Calculated properties

Compound & Space group & System & Functional & Result \\
\hline
PtReS4 & P2/m & - & rev-vdW-DF2 & unit-cell parameter a 5.123 angstrom; cell length b 3.335 angstrom; unit-cell parameter c 6.339 angstrom; mass density 7.819 g cm⁻³; nearest-neighbor distance averaged over all atoms 2.393 angstrom; lattice angle β of the conventional cell 92.33 deg \\
CoGeNiSi & No. 4 & ε_biax = +1% in the (001) plane & PBEsol & unit-cell parameter a 4.550 angstrom; cell length b 4.571 angstrom; unit-cell parameter c 4.473 angstrom; mass density 7.796 g cm⁻³; nearest-neighbor distance averaged over all atoms 2.344 angstrom; minimum distance from Co to its nearest neighbors 2.307 angstrom \\